{"formula": "amorphous Si3N4 with 4.3 NH2 and 4.3 NH per 100 Å² of surface", "case": "(dimethylamino)trimethylsilane adsorbed, 1.16 nm² surface unit cell", "xc": "HSE06-D3(BJ)//r²SCAN+rVV10", "remark": "not checked against measurements; one patch of a glass that a learned potential made; the slab has a lower form", "adsorption energy of the intact molecule, negative when bound [eV]": -0.76}
{"formula": "W(110) (clean surface)", "case": "WCl5 adsorbed on a full inhibitor layer of bis(dimethylamino)dimethylsilane (bound by SiMe2(NMe2)2 → SiC4H12N* + C2H6N*; 1.3 per nm²), 1.48 nm² surface unit cell", "xc": "rev-vdW-DF2//r²SCAN+rVV10", "remark": "not checked against measurements; it binds more strongly between the inhibitors; the adsorbed precursor is ionized, so this holds only at about one per cell", "adsorption energy of the intact molecule, negative when bound [eV]": -1.19}
{"formula": "Ru(0001) (clean surface)", "case": "dichlorobis(cyclopentadienyl)hafnium adsorbed on a full inhibitor layer of acetic acid (bound by AcOH → C2H3O2* + ½ H2; 7.6 per nm²), 1.57 nm² surface unit cell", "xc": "optB88-vdW//r²SCAN+rVV10", "remark": "not checked against measurements", "adsorption energy of the intact molecule, negative when bound [eV]": -0.60}
{"formula": "Pt(111) (clean surface)", "case": "MoO2Cl2 adsorbed on a full inhibitor layer of butanethiol (bound by BuSH → C4H9S* + ½ H2; 5.4 per nm²), 1.67 nm² surface unit cell", "xc": "optB88-vdW//r²SCAN+rVV10", "remark": "not checked against measurements", "adsorption energy of the intact molecule, negative when bound [eV]": -0.69}
{"formula": "amorphous HfO2 with 6.7×10¹⁴ OH/cm²", "case": "(cyclopentadienyl)tris(dimethylamido)hafnium adsorbed on a full inhibitor layer of ethanol (bound by EtOH + OH* → C2H5O* + H2O; 5.9 per nm²), 1.19 nm² surface unit cell", "xc": "ωB97M-V//r²SCAN+rVV10", "remark": "not checked against measurements; one patch of a glass that a learned potential made", "adsorption energy of the intact molecule, negative when bound [eV]": -0.90}
{"formula": "bare TiN(100) slab", "case": "RuO4 adsorbed on a full inhibitor layer of butanethiol (bound by BuSH → C4H9S* + ½ H2; 5.6 per nm²), 1.78 nm² surface unit cell", "xc": "rev-vdW-DF2//r²SCAN+rVV10", "remark": "not checked against measurements; the reference layer relaxed to a lower form", "adsorption energy of the intact molecule, negative when bound [eV]": -0.47}
{"formula": "amorphous SiO2 with 4.1 OH per nm²", "case": "Mo(C6H6)2 adsorbed on a full inhibitor layer of bis(dimethylamino)dimethylsilane (bound by SiMe2(NMe2)2 + H* → SiC4H12N* + C2H7N; 2.1 per nm²), less one molecule per cell,, 1.45 nm² cell", "xc": "rev-vdW-DF2//r²SCAN+rVV10", "remark": "not checked against measurements; a structure isn't fully relaxed; one patch of a glass that a learned potential made; the reference layer relaxed to a lower form; the slab has a lower form", "adsorption energy of the intact molecule, negative when bound [eV]": -0.65}
{"formula": "amorphous Al2O3 with 7.2×10¹⁴ OH/cm²", "case": "Mo(CO)6 adsorbed on a full inhibitor layer of (dimethylamino)trimethylsilane (bound by SiMe3(NMe2) + H* → SiC3H9* + C2H7N; 2.7 per nm²), less one molecule per cell,, 1.11 nm² surface unit cell", "xc": "rev-vdW-DF2//r²SCAN+rVV10", "remark": "not checked against measurements; one patch of a glass that a learned potential made; the slab has a lower form", "adsorption energy of the intact molecule, negative when bound [eV]": -0.50}
{"formula": "Mo(110) (clean surface)", "case": "MoOCl4 adsorbed on a full inhibitor layer of trimethoxy(propyl)silane (bound by Si(nPr)(OMe)3 → SiC5H13O2* + CH2O* + ½ H2; 2.0 per nm²), 1.54 nm² surface unit cell", "xc": "r²SCAN+rVV10", "remark": "not checked against measurements", "adsorption energy of the intact molecule, negative when bound [eV]": -4.06}
{"formula": "Cu(111) (clean surface)", "case": "methoxo(methyl)bis(methylcyclopentadienyl)hafnium adsorbed on a full inhibitor layer of aniline (bound by aniline → C6H6N* + ½ H2; 5.4 per nm²), 1.48 nm² surface unit cell", "xc": "rev-vdW-DF2//r²SCAN+rVV10", "remark": "not checked against measurements", "adsorption energy of the intact molecule, negative when bound [eV]": -0.55}